Simulation summary

Formula	System	Method	Remark	Result
gaseous SOF3	name: trifluorooxosulfur	G0W0@ωB97X-D3(BJ)//ωB97X-D3(BJ)	not checked against measurements	binding energy of occupied level 20 (counted from the highest, with levels of like energy grouped) 41.0 eV
gaseous ZnEt2(NMe3)	name: diethyl(trimethylamine)zinc	G0W0@ωB97X-D3(BJ)//ωB97X-D3(BJ)	not checked against measurements	binding energy of occupied level 20 (counted from the highest, with levels of like energy grouped) 19.1 eV; binding energy of occupied level 21 (counted from the highest, with levels of like energy grouped) 19.3 eV; binding energy of occupied level 22 (counted from the highest, with levels of like energy grouped) 20.4 eV; binding energy of occupied level 23 (counted from the highest, with levels of like energy grouped) 23.0 eV; binding energy of occupied level 24 (counted from the highest, with levels of like energy grouped) 23.5 eV; binding energy of occupied level 25 (counted from the highest, with levels of like energy grouped) 29.4 eV